formula  symmetry  case  theory  room-temperature resistivity [micro-ohm cm]
PdCu6Ge  P-6m2  -  PBEsol  8.1
Ca2Rh3Al  R-3m  -  r2SCAN  26.1
Ti5VAl2C4  P3m1  -  PBEsol  32.7
ZrAuAl2  P4/mmm  on the lattice of ZrAuGa2  PBEsol  15.3